DFT results

HSE06 hybrid DFT predicts that Ca on Ga's site next to Hf on Ga's site in β-Ga2O3 (C2/m) (charge +1, spin 1/2, on the Ga site with 6 O at a mean 2.00 Å and the Ga site with 6 O at a mean 2.00 Å, about C1 symmetry) has a net spin on all the Ca atoms of 0.00 electrons, a net spin on all the Ga atoms of -0.01 electrons, a net spin on all the Hf atoms of 0.00 electrons and a net spin on all the O atoms of 1.02 electrons. HSE06 hybrid DFT predicts that Ca on Sn's site in rutile SnO2 (P42/mnm) (charge 0, spin 1, about C2v symmetry) has a net spin on all the Ca atoms of -0.01 electrons, a net spin on all the O atoms of 2.04 electrons and a net spin on all the Sn atoms of -0.03 electrons.